DFT results

Crystal & Functional & m$_h$* (harmonic average over directions) [m₀] \\
\hline
CsCl-type barium sulfide & DFT (LDA) & 0.441 \\